Calculated properties

Crystal, Symmetry, System, Theory, Result
Zr5Au2O, I4/mmm, -, r2SCAN, density 9.60 g/cm³; energy above competing phases 27 meV/atom; cohesive energy 5.82 eV/atom; states at Fermi level 0.59 per eV per atom
TlCl2 (thallium chloride), "I41/a, no. 88", (001) surface, r2SCAN+rVV10, surface energy 0.19 J/m²
CaNi3Zn2 intermetallic, "P6/mmm, no. 191", -, r2SCAN, energy of formation -0.25 eV per atom
AcPtGa intermetallic, "P-62m, no. 189", -, r2SCAN, calculated band gap 0.00 eV
La2BiI2 (lanthanum bismuth iodide), "R-3m, no. 166", -, r2SCAN+rVV10, density 6.14 g/cm³; energy above competing phases -13 meV/atom; cohesive energy 4.29 eV/atom; states at Fermi level 0.38 per eV per atom
ZrOSe, P4/nmm, -, r2SCAN, mean surface energy of the equilibrium shape 0.31 J/m²; share of the equilibrium shape on its main form of face 79 %; flatness of the equilibrium shape 6.98; elongation of the equilibrium shape 1; sphericity of the equilibrium shape 0.53; formation energy of a 5 nm particle -2.534 eV per atom
AlOF, Pmmn, -, r2SCAN+D4, density 3.50 g/cm³; energy above competing phases 74 meV/atom
SH-functionalized Si(111) surface, -, -, VASP (PBE), grafting energy -0.355 eV per site